DFT results

We ran optB88-vdW//rev-vdW-DF2 on *CH3N(C)CH3 → *CH3N(C)CH2 + *H over Ru(0001) (remark: not checked against measurements) and found that its ΔrE for separately adsorbed species is 0.07 eV.
We ran rev-vdW-DF2 on *CH2C(O)CHC(CH2)O → *CH2C(O)CHC(CH)O + *H over Rh(111) (remark: not checked against measurements) and found that its ΔrE for separately adsorbed species is 0.54 eV.
We ran RPBE//rev-vdW-DF2 on the decomposition of surface-bound SiBrN(CH3)2 to surface-bound N(CH3)2 and SiBr on silicon-terminated TaSi2(10-12) (remark: not checked against measurements) and found that its ΔrE for separately adsorbed species is -0.26 eV.
We ran r²SCAN+rVV10//rev-vdW-DF2 on decomposition of adsorbed SiH2N(CH3)2 to adsorbed N(CH3)2 and adsorbed SiH2 on the W(110) surface (remark: not checked against measurements) and found that its ΔrE for separately adsorbed species is -0.37 eV.
When the etch step (*Si)SiF3 + F(g) → *Si• + SiF4(g) (F• breaking the last Si-Si back bond; once the site has reacted with 2 F2; Ge in place of one of the site's Si neighbours) on F-terminated Si(100)-(2×1), one F per dimer atom (lateral cell area of 1.18 nm²) is calculated with RPBE//r²SCAN+rVV10 (remark: not checked against measurements), the E_rxn, isolated reactants to isolated products is -5.01 eV.
When the reaction Co(CO)(NO)* → Co(NO)* + CO* on Al/Co-terminated CoAl(110) is calculated with RPBE//rev-vdW-DF2 (remark: this method puts whole depositions too far uphill), the ΔrE for separately adsorbed species is -0.47 eV.
When the reaction Si-O + H2O → Si-OH + H-O of one molecule with one Si-O bond in amorphous SiO2 of ordinary density, built by bond switching (at one 1.62 Å bond picked for a low transition state, with the attacked Si bonded to 4 O, and the leaving O to 2 Si at an angle of 122° to the bond) is calculated with PBE0-D3(BJ) on r²SCAN+rVV10 geometries (remark: the same calculation in r2SCAN+rVV10 missed its lab check on reaction energies; the glass is a bond-switching model; the attacked bond doesn't fully break), the overall reaction energy from the free gas molecule and guest-free glass to the product (negative if downhill) is 0.03 eV.
We ran rev-vdW-DF2 on splitting of chemisorbed CH3NCNCH3 into adsorbed CH3NCNCH2 and a hydrogen adatom on Si-terminated CoSi2(111) (remark: not checked against measurements) and found that its ΔrE for separately adsorbed species is 0.84 eV.
We ran rev-vdW-DF2 on the reaction Ti(N(CH3)2)4* → Ti(N(CH3)2)3* + N(CH3)2* on Si-terminated C49-TiSi2(021) (axes a < c < b) (remark: this method puts whole depositions too far uphill) and found that its ΔrE for separately adsorbed species is -1.18 eV.
When the reaction Mo(N(CH3)2)3(NH)* + H* → Mo(N(CH3)2)2(NH)* + HN(CH3)2* on Mo/N-terminated β-Mo2N(001) is calculated with RPBE//rev-vdW-DF2 (remark: this method puts whole depositions too far uphill), the ΔrE for separately adsorbed species is 0.12 eV.
We ran optB88-vdW//rev-vdW-DF2 on H loss from cyclo[C(CH3)CH2CH2CH2CH2]* to the surface, giving cyclo[C(CH3)CH2CH2CH2CH]* + H*, on Al/Sc-terminated Al3Sc(111) (remark: not checked against measurements) and found that its ΔrE for separately adsorbed species is -0.17 eV.
We ran optB88-vdW//rev-vdW-DF2 on MoHOCl2* + H* → MoOCl2* + H2* on Mo(110) (remark: this method puts whole depositions too far uphill; a pose with a barely broken bond is lower) and found that its ΔrE for separately adsorbed species is 0.83 eV.
When the surface dissociation step CH2CCH2* + * → CH2CCH* + H* on Al/Ir-terminated IrAl(110) is calculated with rev-vdW-DF2 (remark: not checked against measurements), the ΔrE for separately adsorbed species is -0.72 eV.
We ran r²SCAN+rVV10//rev-vdW-DF2 on C2H5* + O* → C2H4* + OH* on Ir(211) (remark: not checked against measurements) and found that its ΔrE for separately adsorbed species is -0.45 eV.
When the reaction CH2NHCHC* → CHNHCHC* + H* on Ni(111) is calculated with optB88-vdW//rev-vdW-DF2 (remark: not checked against measurements), the ΔrE for separately adsorbed species is -0.16 eV.
We ran RPBE//rev-vdW-DF2 on the reaction Al(N(CH3)2)(C2H5)2* → Al(N(CH3)2)(C2H5)* + C2H5* on Al-terminated Al3Ta(110) (remark: this method puts whole depositions too far uphill) and found that its ΔrE for separately adsorbed species is -0.21 eV.